Computed values

transition-state theory on ωB97M-V//r2SCAN+rVV10 gives the reaction Si-H* + AcOH → Si-OAc* + H2 (AcOH = acetic acid) on H/Si(100)-(2×1) at one H per dimer atom (1.18 nm² cell, gas at 10 Pa) (remark: not checked against measurements) a log10 of the rate coefficient for desorption of the gaseous product in s⁻¹ at 250 °C of 12.6.
transition-state theory on r2SCAN+rVV10 predicts that the reaction O-H* + AlMe2(OiPr) → O-AlMe2* + iPrOH (AlMe2(OiPr) = isopropoxodimethylaluminium) at a full inhibitor layer of acetic acid (bound by AcOH + OH* → C2H3O2* + H2O; 3.4 per nm²), less one molecule per cell, on amorphous SiO$_2$ with 4.1×10¹⁴ OH/cm² (1.45 nm² cell, gas at 10 Pa) (remark: not checked against measurements; one patch of a glass that a learned potential made; the slab has a lower form; with estimated vibrations) has a log10 of the rate coefficient for desorption of the gaseous product in s⁻¹ at 250 °C of 8.0 and a log10 of the reactive sticking probability at 250 °C of 0.0.
transition-state theory on r2SCAN+rVV10 predicts that the reaction C6H9* + H2 → hexyne + H* at a full inhibitor layer of 3-hexyne (bound by hexyne → C6H9* + ½ H2; 2.8 per nm²) on bare TiN(100) (1.78 nm² cell, gas at 10 Pa) (remark: this method missed its lab check on layers' densities and losses) has a log10 of the rate coefficient for desorption of the gaseous product in s⁻¹ at 250 °C of 11.4 and a log10 of the reactive sticking probability at 250 °C of -7.2.
transition-state theory on r2SCAN+rVV10 predicts that the reaction Mo(CO)5* + H2 → Mo(CO)5(H2) (which leaves the surface) on amorphous Si3N4 with 4.3 NH2 and 4.3 NH per nm², carrying the product of Mo(CO)6 → Mo(CO)5* + CO (1.16 nm² cell, gas at 10 Pa) (remark: not checked against measurements; its edge-sharing tetrahedra may be unusually reactive; one patch of a glass that a learned potential made; the slab has a lower form) has a log10 of the rate coefficient for desorption of the gaseous product in s⁻¹ at 250 °C of 12.9 and a log10 of the reactive sticking probability at 250 °C of -10.6.
transition-state theory on optB88-vdW//r2SCAN+rVV10 gives the reaction N-H* + Hf(OiPr)4 → N-Hf(OiPr)3* + iPrOH (Hf(OiPr)4 = tetraisopropoxohafnium) on AlN(0001) with 0.75 ML NH$_2$ + 0.25 ML NH$_3$ on the surface Al atoms (1.00 nm² cell, gas at 10 Pa) (remark: not checked against measurements; the polar slab has an unscreened field) a log10 of the rate coefficient for desorption of the gaseous product in s⁻¹ at 250 °C of 13.0.
transition-state theory on r2SCAN+rVV10 gives the reaction C4H9S* + H2O → BuSH + OH* at a full inhibitor layer of butanethiol (bound by BuSH + OH* → C4H9S* + H2O; 2.7 per nm²) on amorphous TiO$_2$ with 4.1×10¹⁴ OH/cm² (1.46 nm² cell, gas at 10 Pa) (remark: this method missed its lab check on layers' densities and losses; one patch of a glass that a learned potential made) a log10 of the rate coefficient for desorption of the gaseous product in s⁻¹ at 250 °C of 9.2 and a log10 of the reactive sticking probability at 250 °C of -0.9.
transition-state theory on r2SCAN+rVV10 predicts that the reaction Ru(C5H5)(C5H4)* + H2 → RuH(C5H4)* + CpH on Cu2O(100) with 5.6 bridging OH per nm² (a model of copper's native oxide), carrying the product of RuCp2 → C10H9Ru* + H* (by C-H scission, and then H2O leaves to the gas, taking the surface's OH with it) (1.43 nm² cell, gas at 10 Pa) (remark: not checked against measurements; the precursor's own reaction is doubtful) has a log10 of the rate coefficient for desorption of the gaseous product in s⁻¹ at 250 °C of 7.3 and a log10 of the reactive sticking probability at 250 °C of -21.2.
transition-state theory on r2SCAN+rVV10 gives the reaction [C4H9S]* + MoO2Cl2 → Cl* + [C4H9S]MoO2Cl at a full inhibitor layer of butanethiol (bound by BuSH + OH* → C4H9S* + H2O; 3.1 per nm²), less one molecule per cell, on amorphous Ta$_2$O$_5$ with 4.7×10¹⁴ OH/cm² (1.27 nm² cell, gas at 10 Pa) (remark: not checked against measurements; one patch of a glass that a learned potential made; the slab has a lower form; with estimated vibrations) a log10 of the rate coefficient for desorption of the gaseous product in s⁻¹ at 400 °C of 11.8 and a log10 of the reactive sticking probability at 400 °C of -1.4.
transition-state theory on optB88-vdW//r2SCAN+rVV10 gives the reaction O-H* + GeH4 → O-GeH3* + H2 on amorphous Si$_2$N$_2$O functionalized with NH$_2$ at 1.7/nm², OH at 3.4/nm² and NH at 3.4/nm² (1.18 nm² cell, gas at 10 Pa) (remark: not checked against measurements; its edge-sharing tetrahedra may be unusually reactive; one patch of a glass that a learned potential made; the slab has a lower form) a log10 of the rate coefficient for desorption of the gaseous product in s⁻¹ at 250 °C of 12.0.
transition-state theory on r2SCAN+rVV10 gives the reaction C2H5* → C2H4 + H* at a full inhibitor layer of iodoethane (bound by EtI → C2H5* + I*; 1.7 per nm²) on amorphous HfO$_2$ with 6.7×10¹⁴ OH/cm² (1.19 nm² cell) (remark: this method missed its lab check on layers' densities and losses; one patch of a glass that a learned potential made) a log10 of the rate coefficient for desorption of the gaseous product in s⁻¹ at 250 °C of 11.3.
transition-state theory on r2SCAN+rVV10 predicts that the reaction C5H15N2OSi* + H* → C5H16N2OSi at a full inhibitor layer of tris(dimethylamino)(methyl)silane (bound by SiMe(NMe2)3 + H* → SiC5H15N2* + C2H7N; 1.8 per nm²) on amorphous Al2O3 with 7.2 OH per nm² (1.11 nm² cell) (remark: this method missed its lab check on layers' densities and losses; one patch of a glass that a learned potential made; the slab has a lower form) has a log10 of the rate coefficient for desorption of the gaseous product in s⁻¹ at 250 °C of 7.9.
transition-state theory on r2SCAN+rVV10 gives the reaction O-H* + Hf(NMe2)4 → O-Hf(NMe2)3* + HNMe2 (Hf(NMe2)4 = tetrakis(dimethylamido)hafnium) at a full inhibitor layer of ethanol (bound by EtOH + OH* → C2H5O* + H2O; 4.5 per nm²), less one molecule per cell, on hydroxylated ZrO$_2$(-111) in the monoclinic phase, with 4.5 bridging OH/nm² (1.33 nm² cell, gas at 10 Pa) (remark: not checked against measurements; with estimated vibrations) a log10 of the rate coefficient for desorption of the gaseous product in s⁻¹ at 250 °C of 12.9 and a log10 of the reactive sticking probability at 250 °C of -0.2.
transition-state theory on optB88-vdW//r2SCAN+rVV10 gives the reaction C4H9S* → C4H8 + SH* at a full inhibitor layer of butanethiol (bound by BuSH → C4H9S* + ½ H2; 6.1 per nm²) on bare Co(0001) surface (1.47 nm² cell) (remark: r2SCAN+rVV10 missed its lab check on layers' densities and losses; with estimated vibrations) a log10 of the rate coefficient for desorption of the gaseous product in s⁻¹ at 250 °C of 11.9.
transition-state theory on rev-vdW-DF2//r2SCAN+rVV10 gives the reaction Ge-H* + SiH4 → Ge-SiH3* + H2 on H/Ge(100)-(2×1) at one H per dimer atom (1.28 nm² cell, gas at 10 Pa) (remark: not checked against measurements; other bonds change too) a log10 of the rate coefficient for desorption of the gaseous product in s⁻¹ at 250 °C of 12.2.
transition-state theory on r2SCAN+rVV10 predicts that the reaction C6H9* + H2O → hexyne + OH* at a full inhibitor layer of 3-hexyne (bound by hexyne → C6H9* + ½ H2; 3.4 per nm²) on bare W(110) surface (1.48 nm² cell, gas at 10 Pa) (remark: this method missed its lab check on layers' densities and losses) has a log10 of the rate coefficient for desorption of the gaseous product in s⁻¹ at 250 °C of -13.0 and a log10 of the reactive sticking probability at 250 °C of -19.9.
transition-state theory on r2SCAN+rVV10 predicts that the reaction C2H5O* + H2 → EtOH + H* at a full inhibitor layer of ethanol (bound by EtOH → C2H5O* + ½ H2; 4.7 per nm²) on bare Cu(111) surface (1.48 nm² cell, gas at 10 Pa) (remark: this method missed its lab check on layers' densities and losses) has a log10 of the rate coefficient for desorption of the gaseous product in s⁻¹ at 250 °C of 11.1 and a log10 of the reactive sticking probability at 250 °C of -6.6.
transition-state theory on rev-vdW-DF2//r2SCAN+rVV10 gives the reaction Si-H* + aniline → Si-NHPh* + H2 on Si$_{0.5}$Ge$_{0.5}$(100)-2×1 surface with one hydrogen atom bonded to each end of every dimer (1.22 nm² cell, gas at 10 Pa) (remark: not checked against measurements; one random arrangement of the alloy) a log10 of the rate coefficient for desorption of the gaseous product in s⁻¹ at 250 °C of 12.9.
transition-state theory on r2SCAN+rVV10 predicts that the reaction C5H14NSi* + H2 → SiMe3(NMe2) + H* at a full inhibitor layer of (dimethylamino)trimethylsilane (bound by SiMe3(NMe2) → SiC5H14N* + ½ H2; 2.0 per nm²) on bare Mo(110) (1.54 nm² cell, gas at 10 Pa) (remark: this method missed its lab check on layers' densities and losses) has a log10 of the rate coefficient for desorption of the gaseous product in s⁻¹ at 250 °C of 9.0 and a log10 of the reactive sticking probability at 250 °C of -2.6.